DFT results

When O_{P}–V_{Ga} in zincblende gallium phosphide (space group F4̄3m) (charge -1, spin 1/2, about C1 symmetry, nucleus: P with 4 Ga at 2.36 to 2.41 Å, 3.97 Å from the atom with the most spin) is calculated with HSE06, the site spin magnetisation (Voronoi-cell integration) is 0.040 electrons, the s-orbital spin population in the atom's PAW sphere is 0.002 electrons and the p-orbital spin population in the atom's PAW sphere is 0.024 electrons. When C on Si's site next to a vacancy of Si in 3C-SiC (space group F-43m) (3C polytype, charge -1, spin 3/2, about Cs symmetry, nucleus: Si with 4 C at 1.87 to 1.91 Å, 1.89 Å from the atom with the most spin, mean of 2 alike) is calculated with PBEsol on HSE06 geometries, the site spin magnetisation (Voronoi-cell integration) is 0.014 electrons. We ran HSE06 on Mn on Ge's site in diamond-cubic Ge (space group Fd-3m) (at the measured lattice, charge -2, spin 5/2, about Td symmetry, nucleus: Ge with 4 Ge at 2.43 to 2.46 Å, 3.99 Å from the atom with the most spin, mean of 12 alike) and found that its site spin magnetisation (Voronoi-cell integration) is 0.012 electrons, its s-orbital spin population in the atom's PAW sphere is 0.004 electrons and its p-orbital spin population in the atom's PAW sphere is 0.004 electrons. We ran HSE06 on Y on La's site next to interstitial O in hexagonal La2O3 (space group P-3m1) (charge -1, spin 1/2, about Cs symmetry, nucleus: La with 7 O at 2.35 to 2.73 Å, 3.93 Å from the atom with the most spin) (remark: this charge is never the stable one) and found that its site spin magnetisation (Voronoi-cell integration) is 0.008 electrons, its s-orbital spin population in the atom's PAW sphere is 0.001 electrons, its p-orbital spin population in the atom's PAW sphere is 0.004 electrons, its d contribution to the site's PAW-sphere spin magnetisation is 0.002 electrons and its N_f↑ − N_f↓ in the atom's PAW sphere is 0.001 electrons. We ran DD-PBE0 on HSE06 geometries on Al_{Si}–Au_{Si} in c-silicon (charge 0, spin 1, about C3v symmetry, nucleus: Si with 3 Si at 2.34 to 2.37 Å and 1 Al at 2.43 Å, 4.05 Å from the atom with the most spin, mean of 3 alike) (remark: the ground state is unsure) and found that its site spin magnetisation (Voronoi-cell integration) is 0.035 electrons. We ran PBEsol on HSE06 geometries on Mo on Ga's site in wurtzite GaN (space group P63mc) (charge +1, spin 1, about C3v symmetry, nucleus: Mo with 4 N at 1.97 to 2.02 Å, part of the defect and with the most spin) and found that its site spin magnetisation (Voronoi-cell integration) is 1.446 electrons. When N_{O}–V_{In} in cubic indium oxide (charge 0, spin 1, on the In site with 6 O at a mean 2.19 Å, about C1 symmetry, nucleus: O with 4 In at 2.17 to 2.22 Å, 2.91 Å from the atom with the most spin) is calculated with r2SCAN on HSE06 geometries, the site spin magnetisation (Voronoi-cell integration) is 0.031 electrons. When vanadium incorporated on the Hf sublattice in baddeleyite-type hafnium oxide (charge +2, spin 1/2, about C1 symmetry, nucleus: Hf with 7 O at 2.02 to 2.25 Å, 2.2 Å from the atom with the most spin) is calculated with DD-PBE0 on HSE06 geometries (remark: a lower, rearranged state exists), the site spin magnetisation (Voronoi-cell integration) is -0.007 electrons. When N_{As}–O_{As} in zincblende gallium arsenide (charge 0, spin 1/2, about Cs symmetry, nucleus: As with 4 Ga at 2.45 to 2.46 Å, 6.28 Å from the atom with the most spin, mean of 2 alike) is calculated with PBEsol on HSE06 geometries (remark: this charge is never the stable one), the site spin magnetisation (Voronoi-cell integration) is 0.016 electrons. When Y_{Zr} in zircon (ZrSiO₄) (charge 0, spin 1/2, about C1 symmetry, nucleus: Si with 4 O at 1.61 to 1.66 Å, 2.93 Å from the atom with the most spin) is calculated with r2SCAN on HSE06 geometries (remark: the defect's images may have set the spin's place), the site spin magnetisation (Voronoi-cell integration) is -0.004 electrons. We ran DD-PBE0 on HSE06 geometries on Ca on Zr's site next to Si on Zr's site in monoclinic ZrO2 (space group P21/c) (charge -1, spin 1/2, about C1 symmetry, nucleus: Si with 4 O at 1.62 to 1.69 Å, part of the defect, 3.0 Å from the atom with the most spin) (remark: this charge is never the stable one) and found that its site spin magnetisation (Voronoi-cell integration) is -0.003 electrons. We ran HSE06 on Ge_{Si}–Mg_{Si} in β-silicon nitride (space group P6₃/m) (charge -1, spin 1/2, about Cs symmetry, nucleus: Si with 4 N at 1.73 to 1.74 Å, 3.31 Å from the atom with the most spin, mean of 2 alike) and found that its site spin magnetisation (Voronoi-cell integration) is 0.000 electrons and its d contribution to the site's PAW-sphere spin magnetisation is 0.001 electrons. We ran r2SCAN on HSE06 geometries on Sc_{Hf}–Hᵢ in HZO (space group Pc) (polar orthorhombic phase, Hf and Zr in alternate (001) planes, charge -1, spin 1/2, about C1 symmetry, nucleus: Zr with 7 O at 2.04 to 2.29 Å, 3.55 Å from the atom with the most spin) (remark: this charge is never the stable one) and found that its site spin magnetisation (Voronoi-cell integration) is 0.009 electrons. When Y_{Al}–V_{Al} in wurtzite aluminum nitride (space group P6₃mc) (charge -1, spin 1, about Cs symmetry, nucleus: Y with 5 N at 2.10 to 2.59 Å, part of the defect, 4.19 Å from the atom with the most spin) is calculated with HSE06, the site spin magnetisation (Voronoi-cell integration) is 0.004 electrons, the p-orbital spin population in the atom's PAW sphere is 0.004 electrons, the d contribution to the site's PAW-sphere spin magnetisation is 0.005 electrons and the N_f↑ − N_f↓ in the atom's PAW sphere is 0.001 electrons. We ran DD-PBE0 on HSE06 geometries on Fe_{Ga}–Zr_{Ga} in monoclinic gallium oxide (charge +1, spin 5/2, on the Ga site with 6 O at a mean 2.00 Å and the Ga site with 6 O at a mean 2.00 Å, about C1 symmetry, nucleus: Zr with 6 O at 2.01 to 2.17 Å, part of the defect, 3.13 Å from the atom with the most spin) and found that its site spin magnetisation (Voronoi-cell integration) is 0.001 electrons. When In_{P} in cubic indium phosphide (space group F4̄3m) (charge 0, spin 1, about C3v symmetry, nucleus: In with 4 P at 2.54 to 2.56 Å, 6.56 Å from the atom with the most spin, mean of 3 alike) is calculated with DD-PBE0 on HSE06 geometries, the site spin magnetisation (Voronoi-cell integration) is 0.008 electrons.